{"compound": "AuAg₂S₂(101) surface", "space_group": "I4/mmm, tetragonal", "system": "thickness t = 3.6 Å", "method": "SCAN+rVV10", "mean density of states in a window of roughly ±0.2 eV centred on EF [states/eV per atom]": 0.275}
{"compound": "LiTaIrAl", "space_group": "F-43m", "system": "neutral Ir vacancy, 32-atom cell", "method": "DFT-r2SCAN", "total spin magnetic moment of the cell [Bohr magnetons]": 0.998, "maximum spin magnetic moment on a single atom [Bohr magnetons]": 0.113}
{"compound": "Hf₂Si", "space_group": "I4/mcm, tetragonal", "method": "rev-vdW-DF2", "mean density of states in a window of roughly ±0.4 eV centred on EF [states/eV per atom]": 0.468}
{"compound": "CaPtPdGa2", "space_group": "P4/nmm", "system": "(100) surface, 6.1 Å film", "method": "DFT (LDA)", "remark": "doubtful", "mean density of states in a window of roughly ±0.2 eV centred on EF [states/eV per atom]": 0.395}